DFT results

We ran DFT (PBE) on ErLa2Mn8C6 in Fmmm and found that its ΔE_f is -0.10 eV per atom.